When HfSi3O8 (space group C2) (+0.8% uniaxial strain along [001]) is calculated with PET-OMAD-S (machine-learned potential), the strain energy is 0.125 meV atom⁻¹ and the uniaxial stress σ (positive in tension) is 0.287 GPa.

We ran MACE-MPA-0 (machine-learned potential) on KLaSiS4 (space group P21/m) (uniaxial strain ε = -1% along [100]) and found that its strain energy is 0.357 meV atom⁻¹ and its uniaxial stress σ (positive in tension) is -0.423 GPa.

When Ge3Si3N8 (space group C2) (-2.4% biaxial strain in the (010) plane) is calculated with GGA-PBE, the strain energy is 11.82 meV atom⁻¹ and the direction-averaged in-plane stress σ_ip (positive for tension) is -7.203 GPa.

When GeY2Sb2Te7 (space group P3m1) ((0001) biaxial strain, ε_∥ = +3%, ε_⊥ = 0) is calculated with rev-vdW-DF2, the strain energy is 14.62 meV atom⁻¹ and the direction-averaged in-plane stress σ_ip (positive for tension) is 2.294 GPa.